DFT results

clean W(110) surface, surface W atom (bonded to 10 W, and to Mo of the adsorbate; level with the adsorbate-free surface's top heavy atom; one of 2 alike) beside reacted MoOCl4 (split into Cl2Mo (on W), O (on W) and 2 × Cl (on W)), areal coverage of 0.88 per square nanometer / r2SCAN ΔSCF on r2SCAN+rVV10 geometries (remark: its lab check passed, but had no case like this; other products may be lower) / W 4f7/2 core-electron binding energy (CEBE) from EF on a scale anchored to one measured line: 30.89 eV / W 4f7/2 CLS relative to the substrate component: -0.50 eV / initial-state W 4f7/2 chemical shift referenced to the substrate signal: -0.48 eV / W 4f7/2 XPS shift due to final-state effects, measured from the substrate's own peak: -0.02 eV